Simulation summary

Crystal, Space group, System, Method, Remark, Result
Na2MgZnSbAs, #25, -, r2SCAN meta-GGA, -, mean atomic volume 24.0 A^3/atom
L12 Fe3Ga, -, +1% (001) biaxial strain, r2SCAN meta-GGA, -, lowest optical phonon frequency at Γ (imaginary shown as negative) 196.8 1/cm
MgCdZn2TeSe3, Cm, +2.25% shear strain between [010] and [001], r2SCAN meta-GGA, -, elastic strain energy 0.937 meV/atom; τ 0.502 GPa
Hf2RhCu3, #99, -, MACE-MPA-0 (machine-learned potential), -, elastic stiffness constant C44 57.79 GPa; Poisson's ratio (Voigt–Reuss–Hill average) 0.323
ScTa2Ru3, P4/mmm, -, PET-OMAD-S (machine-learned potential), -, mean atomic volume 15.6 A^3/atom
Ti2ZrNi, #123, -, PET-OMat-S (machine-learned potential), -, elastic stiffness constant C44 61.71 GPa; Poisson's ratio (Voigt–Reuss–Hill average) 0.324; v_L (polycrystal) 5.390 km s⁻¹; polycrystalline transverse sound velocity 2.750 km s⁻¹; θ_D^el 359.0 K
AlGaO2, #44, -, HSE06 hybrid DFT, -, theoretical E_gap 3.81 eV
cubic titanium trialuminide, -, -, PET-OMAD-S (machine-learned potential), without LO-TO splitting, highest-frequency Γ mode without LO–TO splitting 337 1/cm
B4N2PAs, #156, shear strain of +1.5% between the [11-20] and [0001] directions, DFT (PBEsol), -, lowest optical phonon frequency at Γ (imaginary shown as negative) 126.5 1/cm
Ti4IrCu, #123, -, PET-OMat-S (machine-learned potential), -, G_Hill 68.28 GPa; Young's modulus E in the Hill approximation 176.5 GPa; elastic stiffness constant C11 234.5 GPa; elastic stiffness constant C12 92.23 GPa; elastic stiffness constant C13 117.0 GPa; elastic stiffness constant C33 165.8 GPa
platinum monogermanide, #198, -, DFT-LDA, doubtful, mean density of states in a window of roughly ±0.2 eV centred on E_F 0.347 states/eV per atom
MgScNO, #123, "+2.4% [001] uniaxial strain, lateral dimensions fixed", DFT (PBEsol), -, elastic strain energy 5.674 meV/atom; stress along the uniaxial loading direction (positive for tension) 7.295 GPa